First-principles data

Compound	Symmetry	System	Functional	Remark	Result
aluminum gallium phosphide (Al₅GaP₆)	P31m	+0.8% equibiaxial strain in (0001)	PET-MAD-S 1.6 (machine-learned potential)	-	lowest Γ-point phonon frequency excluding acoustic modes (imaginary reported as negative) 105.0 cm-1
potassium silver sulfide (K₅AgS₃)	P6̄2m	+1.5% equibiaxial strain in (0001)	DFT (PBEsol)	-	lowest Γ-point phonon frequency excluding acoustic modes (imaginary reported as negative) 45.05 cm-1
PbSrHfZrO₆	F4̄3m	-	SevenNet-0 (machine-learned potential)	-	lowest Γ-point phonon frequency excluding acoustic modes (imaginary reported as negative) -165.7 cm-1
indium scandium nitride (InScN₂)	P3m1	lattice fixed to that of InAlN₂	DFT (PBEsol)	-	lowest Γ-point phonon frequency excluding acoustic modes (imaginary reported as negative) 79.76 cm-1; ε_∞ (isotropic average) 6.497
Li3La	Fm-3m	-	DFT (PBE)	-	lowest Γ-point phonon frequency excluding acoustic modes (imaginary reported as negative) 185.1 cm-1
Zn4TeO7	F-43m	-	MACE-MPA-0 (machine-learned potential)	-	lowest Γ-point phonon frequency excluding acoustic modes (imaginary reported as negative) 49.23 cm-1
intermetallic La₂Al₃Sn	Pmm2	-	PET-OMat-S (machine-learned potential)	-	lowest Γ-point phonon frequency excluding acoustic modes (imaginary reported as negative) 40.08 cm-1
InCuOTe	Pmm2	-	DFT (PBE)	-	lowest Γ-point phonon frequency excluding acoustic modes (imaginary reported as negative) 24.35 cm-1
Sc₂NbVGa₄Sb₄	C222	-	PET-OMat-S (machine-learned potential)	-	lowest Γ-point phonon frequency excluding acoustic modes (imaginary reported as negative) -41.15 cm-1
indium lithium oxide (InLiO)	P4/mmm	under 7.5 GPa	PET-MAD-S 1.6 (machine-learned potential)	-	lowest Γ-point phonon frequency excluding acoustic modes (imaginary reported as negative) 142.7 cm-1
lithium aluminum sulfide (LiAlS₂)	R3̄m	-	DFT-LDA	-	lowest Γ-point phonon frequency excluding acoustic modes (imaginary reported as negative) 198.1 cm-1
magnesium lutetium oxide (MgLu₂O₄)	I4/mmm	under 4.5 GPa	DFT-LDA	-	lowest Γ-point phonon frequency excluding acoustic modes (imaginary reported as negative) -141.2 cm-1
zinc-blende SiGe	-	-0.75% equibiaxial strain in (001)	PET-MAD-S 1.6 (machine-learned potential)	-	lowest Γ-point phonon frequency excluding acoustic modes (imaginary reported as negative) 415.4 cm-1
manganese boride (MnB₂)	P6/mmm	-3.6% biaxial (112̄0) strain at constant perpendicular cell length	MACE-MPA-0 (machine-learned potential)	not the ground state	lowest Γ-point phonon frequency excluding acoustic modes (imaginary reported as negative) 406.2 cm-1
Ni3ZnN	Pm-3m	on the lattice of Mn3ZnN	DFT (PBE)	-	lowest Γ-point phonon frequency excluding acoustic modes (imaginary reported as negative) 140.7 cm-1
GaAlNP	P3m1	-	PET-OMAD-S+D3(BJ) (machine-learned potential)	-	lowest Γ-point phonon frequency excluding acoustic modes (imaginary reported as negative) 110.3 cm-1
MoSSe	P6₃mc	+0.75% equibiaxial strain in (0001)	PBE+D3(BJ)	-	lowest Γ-point phonon frequency excluding acoustic modes (imaginary reported as negative) 32.34 cm-1; ε_∞ (isotropic average) 13.81
InScGaAlO₆	R3	-	MACE-MPA-0 (machine-learned potential)	-	lowest Γ-point phonon frequency excluding acoustic modes (imaginary reported as negative) 146.3 cm-1
Na2HCl	R-3m	-2.4% biaxial strain in the (0001) plane, other dimensions held	DFT (PBEsol)	-	lowest Γ-point phonon frequency excluding acoustic modes (imaginary reported as negative) 141.7 cm-1; ε_∞ (isotropic average) 2.887
gallium aluminum antimonide (Ga₅AlSb₆)	C222	-	PET-MAD-S 1.6 (machine-learned potential)	-	lowest Γ-point phonon frequency excluding acoustic modes (imaginary reported as negative) 55.39 cm-1
NaLiNi2O4	C2/m	-	PET-OMat-S (machine-learned potential)	-	lowest Γ-point phonon frequency excluding acoustic modes (imaginary reported as negative) 122.2 cm-1
rutile-type FeF₂	-	[110], [001] shear strain component = +2.25%	MACE-MPA-0 (machine-learned potential)	-	lowest Γ-point phonon frequency excluding acoustic modes (imaginary reported as negative) 71.56 cm-1
WPCl	-	atomically thin sheet, in-plane ε_xx = ε_yy = +4%	DFT (PBEsol)	-	lowest Γ-point phonon frequency excluding acoustic modes (imaginary reported as negative) 204.6 cm-1
potassium barium tantalum oxide (KBa₂Ta₃O₉)	P3̄m1	-	MACE-MPA-0 (machine-learned potential)	-	lowest Γ-point phonon frequency excluding acoustic modes (imaginary reported as negative) 93.40 cm-1